First-principles data

We ran r²SCAN+rVV10 on polar orthorhombic (Pca21) Hf₀.₅Zr₀.₅O₂ with Sn on 6.25% of the cation sites ((111) film at 0% biaxial strain, one quasi-random Hf15Zr15Sn2O64 cell) and found that its average Born effective charge of Sn is 4.58 e, its average Born effective charge of Hf is 5.23 e, its average Born effective charge of Zr is 5.32 e and its average Born effective charge of O is -2.62 e.

We ran r²SCAN+rVV10 with PBEsol's Born charges and ε∞ on a rutile TiO₂ supercell (16 formula units) containing 1 oxygen vacancy and 2 Al substituting for Ti (lowest arrangement found, (101) film at -1% biaxial strain, space group P1, the ideal rutile cell's axes, single domain at 0 K and fixed strain) (remark: this method missed its lab check; the rutile cell can't hold a distortion that may lower it; for one orientation of the dopants; the cell is polar, so this may be a frozen ferroelectric's response; r2SCAN+rVV10 missed a lab check of how strain shifts anatase's soft mode; undoped rutile TiO2 comes out much too soft) and found that its out-of-plane polarization change ΔP_⊥ under a field of 1 MV/cm applied in the softer sense is 16.30 μC cm⁻² and its out-of-plane energy storage density at 1 MV/cm (softer polarity) is 6.48 J/cm³.

We ran r²SCAN+rVV10 on Pbca HfO₂ with 6.25% Sc cation-site substitution, 1.56% compensating O-site vacancies and 3.12% uncompensated O-site vacancies (stress-free, one quasi-random Hf30Sc2O61 cell) and found that its Q_Bader(Sc), mean is 2.08 e, its Q_Bader(Hf), mean is 2.65 e and its Q_Bader(O), mean is -1.37 e.

We ran optB88-vdW//rev-vdW-DF2 on Al(N(CH3)3) adsorbed on Mo(110) (remark: the same calculation in rev-vdW-DF2 missed its lab check) and found that its formation energy w.r.t. Al(s) + CH₄(g) + NH₃(g) + H₂(g) is 0.54 eV.

We ran LAK on r²SCAN geometries on an O atom (bonded to 3 In and 1 Zn; 3.37 Å from the defect) at an O vacancy (charge 0; the missing O was bonded to 3 In and 1 Zn; nearest metals In at 1.7 Å, In at 2.1 Å, Zn at 2.4 Å, In at 2.7 Å and Zn at 3.1 Å) in amorphous In-Ga-Zn oxide (In:Ga:Zn = 4:2:3) (remark: such values missed their lab check; a learned potential made the glass; it may ionize in a larger cell) and found that its nuclear quadrupole coupling constant C_Q of ¹⁷O is 2.49 MHz.

We ran r2SCAN on a Ni substitutional in diamond cubic elemental silicon (space group Fd3̄m) and found that its N_unpaired (q = 0) is 0.0, its N_unpaired (q = -1) is 1 and its local magnetic moment on the Ni atom in charge state -1, within its PAW sphere is 0.35 μ_B.

We ran r²SCAN+rVV10 on the reaction B-N + H2 → B-H + H-N of one molecule with one B-N bond in H-containing amorphous SiBCN (8 at.% H, simulated as Si₂₈B₂₄N₅₄C₈H₁₀) (at one 1.46 Å bond picked as typical, with the attacked B bonded to 2 N and 1 C, and the leaving N to 2 B and 1 Si at angles of 113° and 137° to the bond, in the product) (remark: the glass is a bond-switching model) and found that its distance between the attacked B and the leaving N is 2.51 Å, its distance of the molecule's attacking hydrogen atom from the attacked boron atom is 1.20 Å, its distance between the attacking H of the molecule and the transferred H is 3.72 Å and its distance of the transferred hydrogen atom from the leaving nitrogen atom is 1.02 Å.

We ran r²SCAN+rVV10 on polar orthorhombic (Pca21) HfO2 with Mg on 3.12% of the cation sites and compensating vacancies on 1.56% of the O sites (clamped to the polar phase's (111) plane at 0% biaxial strain, in its own lowest orientation, one quasi-random Hf31MgO63 cell) and found that its Q_Bader(Mg), mean is 1.77 e, its Q_Bader(Hf), mean is 2.73 e and its Q_Bader(O), mean is -1.37 e.